Simulation summary

HSE06 with independent particles, at long wavelengths predicts that Tl2Mn3F8 (space group C2/m) has a long-wave birefringence by independent particles on HSE06's bands of 0.014 and a long-wave refractive index by independent particles on HSE06's bands of 1.60. r2SCAN gives Si2BAs (space group I-42d) a formation energy of -0.09 eV/atom. r2SCAN gives Hf4Zn2O (space group C2/m) a formation energy of -0.96 eV/atom. a model fitted to full electron-phonon transport (PBEsol, on bands fitted to HSE06's) predicts that RbMg4As2P (space group P4/mmm) has a best power factor with electrons, as a mean over directions, by a model fitted to full matrix elements of 6.3 μW/(cm K²).